Calculated properties

[r²SCAN] zinc-blende GeSi in F-43m, Fe_i, ordered configuration, +1 charge state, 3 unpaired spins (remark: rough, as its electronic state depends on the k-points): Fe–Ge distance (4th to 6th nearest Ge atoms) = 2.86 angstrom, k_stretch(Fe–Ge) for the 4th–6th nearest Ge = 1.2 eV/Å²